{"compound": "Ba2SnSe2S2", "space_group": "P21/m", "system": "at 300 K", "method": "r2SCAN+rVV10", "lattice thermal conductivity [W/(m K)]": 0.71, "isotopically pure lattice thermal conductivity [W/(m K)]": 0.71, "lattice thermal conductivity in 100 nm grains [W/(m K)]": 0.58, "lattice thermal diffusivity [mm²/s]": 0.55, "isochoric heat capacity [MJ/(m³ K)]": 1.28, "heat capacity weighted anharmonic linewidth percent of frequency": 4.9}
{"compound": "AgCuSc2O4", "space_group": "P-6m2", "system": "at 300 K", "method": "r2SCAN", "lattice thermal conductivity [W/(m K)]": 21, "isotopically pure lattice thermal conductivity [W/(m K)]": 21, "lattice thermal conductivity in 100 nm grains [W/(m K)]": 12, "lattice thermal diffusivity [mm²/s]": 8.4, "isochoric heat capacity [MJ/(m³ K)]": 2.48, "heat capacity weighted anharmonic linewidth percent of frequency": 2.3}
{"compound": "InAlSeS2", "space_group": "Cmc2_1", "system": "electrons in the conduction band", "method": "HSE06 + SOC", "highest power factor over relaxation time (300 K) [×10¹⁰ W/(m K² s)]": 4.8, "highest power factor over relaxation time (600 K) [×10¹⁰ W/(m K² s)]": 14, "highest power factor over relaxation time (900 K) [×10¹⁰ W/(m K² s)]": 25}
{"compound": "hexagonal Ce2O3", "system": "at 300 K", "method": "r2SCAN+U", "frequency below which heat is carried in 100 nm grains (50%) [cm-1]": 88, "frequency below which heat is carried in 100 nm grains (90%) [cm-1]": 312}
{"compound": "Rb2HgSnTe4", "space_group": "I-42m", "method": "r2SCAN+rVV10", "energy above hull [meV/atom]": 0.0, "cohesive energy [eV/atom]": 2.69, "density [g/cm³]": 5.80, "formation energy with spin-orbit coupling [eV/atom]": -0.706}
{"compound": "CrO(SeO4)", "space_group": "P-1", "system": "at 300 K", "method": "r2SCAN", "lattice thermal conductivity [W/(m K)]": 5.0, "isotopically pure lattice thermal conductivity [W/(m K)]": 5.0, "lattice thermal conductivity in 100 nm grains [W/(m K)]": 3.8, "lattice thermal diffusivity [mm²/s]": 2.1, "isochoric heat capacity [MJ/(m³ K)]": 2.44, "heat capacity weighted anharmonic linewidth percent of frequency": 2.6}
{"compound": "Ba5Re3O15Cl", "space_group": "P6_3cm", "method": "r2SCAN", "strongest infrared line [cm-1]": 700, "strongest infrared line's intensity [km/mol]": 5224, "total infrared intensity [km/mol]": 14387, "highest polar longitudinal frequency [cm-1]": 942}
{"compound": "Cs3Tl2Cl9", "space_group": "R-3c", "method": "r2SCAN+rVV10", "highest phonon frequency [cm-1]": 278, "highest longitudinal phonon frequency at gamma [cm-1]": 276, "mean phonon frequency [cm-1]": 117, "Debye temperature of the mean phonon frequency [K]": 224, "widest phonon gap [cm-1]": 21, "zero point energy [meV/atom]": 21.7}